Calculations on the etch step (*N)2(*NH)SiF + HF(g) + NH3(g) → (*N)(*NH)SiF2 + *NH + NH3(g) (HF breaking the Si-N back bond (to *N), with NH3 as the proton's relay) on β-Si3N4(0001) (OH: 6.0 nm⁻², NH: 6.0 nm⁻²) (computational cell spanning 1.50 nm² in the surface plane) with transition-state theory on HSE06-D3(BJ)//r²SCAN+rVV10 with a ωB97M-V cluster correction (remark: r2SCAN+rVV10 missed its lab check on barriers; a proton is already shared or passed in the adsorbed state; the products lie above the transition state; the surface is metastable, as it has a lower form) yield a base-10 logarithm of the first-order rate constant in s⁻¹ for reaction of the adsorbed reactant at 25 °C of -5.5, a base-10 logarithm of the first-order rate constant in s⁻¹ for reaction of the adsorbed reactant at 250 °C of 2.6 and a base-10 logarithm of the first-order rate constant in s⁻¹ for reaction of the adsorbed reactant at 600 °C of 6.9.
Calculations on the etch step (*O)3SiCl + HF(g) + HF(g) → (*O)2SiClF + *OH + HF(g) (HF breaking the Si-O back bond, with a second HF as the proton's relay) on α-cristobalite SiO2(101) with a surface chlorine density of 4.9 nm⁻² (computational cell spanning 1.63 nm² in the surface plane) with transition-state theory on HSE06-D3(BJ)//r²SCAN+rVV10 with a CCSD(T) cluster correction (remark: r2SCAN+rVV10 missed its lab check on barriers; this method's largest rise lies between other states) yield a base-10 logarithm of the first-order rate constant in s⁻¹ for reaction of the adsorbed reactant at 25 °C of -6.1, a base-10 logarithm of the first-order rate constant in s⁻¹ for reaction of the adsorbed reactant at 250 °C of 1.5 and a base-10 logarithm of the first-order rate constant in s⁻¹ for reaction of the adsorbed reactant at 600 °C of 5.5.